First-principles data

| crystal | space group | case | method | remark | result |
|---|---|---|---|---|---|
| trigonal Sn₂GeSi | #156 | - | WC | - | volume 27.6 Å³ per atom |
| rhombohedral Zn₃InAlO₆ | #160 | - | r2SCAN | - | electron effective mass 0.27 electron masses |
| hexagonal LaGa₂ | #191 | (0001) in-plane biaxial strain of +1.5% | PBEsol | without LO-TO splitting | highest zone-center phonon 234 cm⁻¹ |
| rhombohedral Ti₄AlCN₄ | #160 | - | PBE | - | formation energy -1.38 eV per atom |
| orthorhombic NaFeMnO₄ | #74 | -0.75% axial strain in the [001] direction | PBE | - | longest distance from Na to its first shell of neighbours 2.174 Å; mean transverse strain 0.314 % |
| CoCl₂ | - | 2D sheet, +1.5% uniaxial strain along the shortest lattice vector, other dimensions fixed | r2SCAN | - | electron affinity 5.42 eV |
| MoReSe₄ | - | 2D sheet, +1.6% in-plane uniaxial strain perpendicular to the shortest lattice vector, other dimensions fixed | r2SCAN | - | density of states within about 0.2 eV of the Fermi level 0.481 states/eV per atom |
| hexagonal PtPb | - | - | MACE-MPA-0 (machine-learned potential) | - | shear modulus (Hill average) 26.59 GPa; Young's modulus (Hill average) 71.90 GPa; elastic constant C11 100.1 GPa; elastic constant C12 65.85 GPa; elastic constant C13 56.74 GPa; elastic constant C33 190.4 GPa |
| Mn2NiPd | Pmmm | on the lattice of Mn2PtPd | r2SCAN | - | density of states within about 0.4 eV of the Fermi level 0.414 states/eV per atom; largest spin moment on one atom 4.091 μB |
| SnSe₂ | - | 2D sheet, +3% equibiaxial in-plane strain | HSE06 | - | calculated smallest direct gap 1.850 eV |
| SnWO5 | Pm | - | PBEsol | - | calculated smallest direct gap 0.909 eV |
| orthorhombic FePtPdNi | #47 | - | PBEsol | - | longest distance from Pt to its first shell of neighbours 2.685 Å |
| Zn3HgSeTe3 | R3m | - | PBEsol0 | - | calculated band gap 1.32 eV |
| monoclinic In₄Ga₂P₃Sb₃ | #8 | (001) in-plane biaxial strain of +0.8% | LDA | - | energy relative to the unstrained cell 1.051 meV/atom; mean in-plane stress, positive in tension 0.766 GPa |
| wurtzite HgTe | - | - | Stillinger-Weber (force field) | - | lowest optical phonon at the zone centre (negative if imaginary) 37.87 cm⁻¹ |
| orthorhombic Sn₂SiGeO₈ | #65 | at a pressure of 4 GPa | LDA | - | electron effective mass 0.23 electron masses |
| orthorhombic Gd₃Os₂Ge₃ | #63 | - | PBE+U | - | largest spin moment on one atom 6.920 μB |
| MgInAlO4 | R3m | - | PBEsol | without LO-TO splitting | highest zone-center phonon 704 cm⁻¹ |
| monoclinic La₂FeCoO₆ | #12 | - | PET-OMat-S (machine-learned potential) | - | bulk modulus 121 GPa |
| cubic Fe₂RuGa | #225 | - | PBEsol | - | volume 12.4 Å³ per atom |
| tetragonal InGa₂As₃ | #119 | (001) in-plane biaxial strain of -1.2% | PBE+D3(BJ) | without LO-TO splitting | highest zone-center phonon 263 cm⁻¹ |
| hexagonal ReMoS₂Se₂ | #187 | - | PBE | - | magnetic moment 0.07 μB per atom |
| trigonal YLuO₃ | #156 | under biaxial strain of +2% in the (112̄0) plane, other dimensions fixed | PBE | doubtful | energy relative to the unstrained cell 9.215 meV/atom |
| tetragonal PdAgCu₂ | #123 | - | revPBE | doubtful | mean Fermi velocity 8.373 10⁵ m/s |